Computed values

Formula & Symmetry & Theory & D(E) averaged from about 0.2 eV below to about 0.2 eV above EF [states/eV per atom] \\
\hline
Ni2CuAl5 & P2 & r²SCAN & 0.296 \\